Within r2SCAN, Sr2LaNbO6 (C2/m) is found to have a heat of formation of -3.28 eV atom⁻¹.
Within MACE-MPA-0 (machine-learned potential), Ga2Ni2La (I4/mmm, tetragonal) is found to have a heat of formation of -0.55 eV atom⁻¹.
Cd4Se3Te (Pm, monoclinic) was studied in TM, where its heat of formation equals -0.46 eV atom⁻¹.
Within WC, Au2Sr (Fd-3m, cubic) (remark: doubtful: it includes the strain energy of another functional's geometry) is found to have a heat of formation of -0.60 eV atom⁻¹.
Within r2SCAN+D3(BJ)-ATM, MgCaSrTeO6 (Cm, monoclinic) is found to have a heat of formation of -2.59 eV atom⁻¹.
Within PBEsol, In2Al3As3Bi2 (Imm2) is found to have a heat of formation of -0.12 eV atom⁻¹.
Within HSE06, La2Al (P4/mmm, tetragonal) is found to have a heat of formation of -0.27 eV atom⁻¹.
Within mBEEF, Nb3TaAs4 (C2, monoclinic) (remark: doubtful: it includes the strain energy of another functional's geometry) is found to have a heat of formation of -0.69 eV atom⁻¹.
β-B2O3 (Cmc21, orthorhombic) was studied in PBEsol, where its heat of formation equals -2.46 eV atom⁻¹. When B2O3 (phase not stated) is measured, the formation enthalpy is -1263.6 kJ/mol (298 K).
Rh3Ru (I4/mmm, tetragonal) was studied in LDA, where its heat of formation equals 0.02 eV atom⁻¹.
Al4Ni3Nb (Pm, monoclinic) was studied in MACE-MPA-0 (machine-learned potential), where its heat of formation equals -0.45 eV atom⁻¹.
RuLuCsH6 (F-43m, cubic) was studied in r2SCAN, where its heat of formation equals -0.18 eV atom⁻¹.